DD-r²SCAN predicts that S on O's site in monoclinic HfO2 [P21/c] (on the O site with 3 Hf neighbours at a mean 2.08 Å, net spin 0 μB at charge +6 and 1 μB at charge +5, in a metastable form at charge +6) (remark: it has rearranged away from the named sites; the same atoms are lower as another defect; one charge is never the lowest (negative U); an unsure charge correction; the host also self-traps holes; such values missed their lab check) has a vertical hole photoionization energy of the defect in charge state +6 of 4.21 eV. r2SCAN gives Al on Ga's site next to a vacancy of O in InGaZnO4 [P2/m] (with its cations ordered, on the O site with 2 Ga + 2 Zn neighbours at a mean 1.99 Å, net spin 1 μB at charge +1 and 0 μB at charge 0, in a metastable form at charge +1) (remark: one charge is never the lowest (negative U); the pair isn't bound at some charges; such energies were too low in their lab check) a vertical defect-to-conduction-band transition energy, initial charge 0 of 1.69 eV and an Eem for hole capture at q = 0 (vertical, if radiative) of 0.10 eV.